{"formula": "germanium", "case": "substitutional S impurity complexed with a substitutional Ga impurity", "xc": "HSE06", "remark": "shallow levels aren't counted", "highest stable charge [e]": 1, "lowest stable charge [e]": -1}
{"formula": "Nb2PdSe2S4(20-1)", "sg": "C2/m", "case": "top layer S, then Se", "xc": "r2SCAN+rVV10", "cleavage energy [meV/Å²]": 24.6, "tensile surface stress averaged over directions [N/m]": 0.1}
{"formula": "(NbxSb1−x)2O5 (x = 0.25)", "sg": "C2/c", "case": "random substitutional alloy", "xc": "r2SCAN", "mixing energy [meV/atom]": -10.2, "interaction parameter [eV per shared site]": -0.191, "density [g/cm³]": 6.29, "volume above Vegard's law [%]": -0.1}
{"formula": "AlTi4N3 MAX phase(10-10)", "case": "top layer AlTi2N2, then Ti4N2", "xc": "r2SCAN", "outer atoms move out from slab middle (Al) [Å]": -0.17, "outer atoms move out from slab middle (Ti) [Å]": -0.15, "outer atoms move out from slab middle (N) [Å]": -0.19}
{"formula": "Mg2Ga2SeS4", "sg": "P-3m1", "case": "Se-on-S antisite defect, Wyckoff 2d, x = 1/3, y = 2/3, z = 0.4, chemical potentials most favourable to this defect", "xc": "r2SCAN+rVV10 with HSE06 band edges", "formation energy with Fermi level at valence band top (charge 0) [eV]": -0.09}
{"formula": "Y2Mo4O15", "sg": "P2_1/c", "case": "F replacing O, Wyckoff site 4e at 0.28, 0.65, 0.08, growth conditions giving the lowest defect formation energy", "xc": "r2SCAN with HSE06 band edges", "formation energy with Fermi level at valence band top (charge +1) [eV]": -1.90, "formation energy with Fermi level at valence band top (charge 0) [eV]": 2.03}
{"formula": "aluminum nitride", "case": "Ti replacing Al complexed with S replacing N", "xc": "HSE06", "binding energy (positive if they attract) (Fermi level at the valence band's top) [eV]": -0.50, "binding energy (positive if they attract) (Fermi level at mid-gap) [eV]": -0.27, "binding energy (positive if they attract) (Fermi level at the conduction band's bottom) [eV]": 1.13, "binding energy (positive if they attract) (between neutral defects) [eV]": 1.78}
{"formula": "La2Co3NiP4(101)", "sg": "P-4m2", "case": "top layer a half layer of La, then CoP", "xc": "r2SCAN", "work function [eV]": 2.66}
{"formula": "BaSr2GaO4F", "sg": "I4/mcm", "case": "(112) surface, ending in half a plane of Ga2F2 over O", "xc": "r2SCAN", "surface energy [J/m²]": 0.99}
{"formula": "half-Heusler HoAuPb(110)", "case": "top layer HoAuPb, then HoAuPb", "xc": "r2SCAN", "surface energy [J/m²]": 1.18}
{"formula": "LiInMo3O8", "sg": "P3m1", "case": "Mg on Li's site", "xc": "r2SCAN with HSE06 band edges", "remark": "further charges may be stable", "unpaired electrons (charge +1)": 0.00, "unpaired electrons (charge 0)": 1}
{"formula": "CaRuZn(011)", "sg": "Imma", "case": "top layer Zn, then Ca", "xc": "r2SCAN", "work function [eV]": 3.42}
{"formula": "VSe4(010)", "sg": "C2/c", "case": "top layer Se, then 2 Se", "xc": "r2SCAN+rVV10", "moment within spheres of topmost atoms (V) [μB]": 1.17}
{"formula": "Cd4Te3Se", "sg": "Pmm2", "case": "Te-on-Cd antisite defect, 1a site (0, 0, 0), most favorable growth conditions for the defect", "xc": "r2SCAN+rVV10 with HSE06 band edges", "remark": "further charges may be stable", "formation energy with Fermi level at valence band top (charge +2) [eV]": 0.76, "formation energy with Fermi level at valence band top (charge +1) [eV]": 0.89, "formation energy with Fermi level at valence band top (charge 0) [eV]": 1.40, "formation energy with Fermi level at valence band top (charge -1) [eV]": 2.74, "formation energy with Fermi level at valence band top (charge -2) [eV]": 4.02}
{"formula": "Cd2Ge2AsP3", "sg": "C2", "case": "(001) surface, ending in half a plane of As over Cd", "xc": "r2SCAN", "outer atoms move out from slab middle (As) [Å]": -0.33}
{"formula": "LaAuSn(10-10)", "sg": "P6_3mc", "case": "top layer AuSn, then 2 La", "xc": "r2SCAN", "outer atoms move out from slab middle (Au) [Å]": -0.27, "outer atoms move out from slab middle (Sn) [Å]": 0.05}
{"formula": "Y2IrPtSi4", "sg": "Amm2", "case": "(011) surface, ending in Y over Si and Pt", "xc": "r2SCAN", "work function [eV]": 3.37}
{"formula": "ScWN3", "sg": "P21/m", "case": "O on N's site, site 2e at 0.21 0.25 0.61", "xc": "r2SCAN with HSE06 band edges", "unpaired electrons (charge +1)": 0.00, "unpaired electrons (charge 0)": 1}
{"formula": "NaDyNiWO6", "sg": "P21", "case": "(001) surface, ending in half a plane of Na2O2 over 2 O", "xc": "r2SCAN+U", "surface energy [J/m²]": 0.82}
{"formula": "TiVP", "sg": "Pnma", "case": "(100) surface, ending in V over 2 P", "xc": "r2SCAN", "work function [eV]": 3.37}
{"formula": "monoclinic zirconia", "sg": "P2_1/c", "case": "O vacancy defect complexed with Nb replacing Zr", "xc": "r2SCAN", "lowest energy found relative to the nearest pair (charge +3, 3.61 Å apart) [eV]": 0.06, "lowest energy found relative to the nearest pair (charge +3, 3.75 Å apart) [eV]": 0.01, "lowest energy found relative to the nearest pair (charge +3, 3.96 Å apart) [eV]": 0.08, "lowest energy found relative to the nearest pair (charge +3, 4.31 Å apart) [eV]": -0.03, "lowest energy found relative to the nearest pair (charge +3, 4.57 Å apart) [eV]": 0.00, "lowest energy found relative to the nearest pair (charge +3, 4.81 Å apart) [eV]": 0.00}
{"formula": "Sr4BiI5", "sg": "C2/m", "case": "Sr interstitial", "xc": "DD-RSH-CAM", "remark": "further charges may be stable", "transition level above valence band (+2/+1) [eV]": 1.83, "transition level below conduction band (+2/+1) [eV]": 0.88}
{"formula": "BaCo3O6(10-1)", "sg": "C2/m", "case": "top layer 3 O, then BaCo3, from the bulk band edges", "xc": "r2SCAN+U", "ionization potential [eV]": 5.49}
{"formula": "4H-silicon carbide", "sg": "P6_3mc", "case": "Si vacancy defect complexed with S replacing C", "xc": "HSE06", "remark": "S_C–v_Si can rearrange into a lower defect; shallow levels aren't counted", "highest stable charge [e]": 1, "lowest stable charge [e]": -2}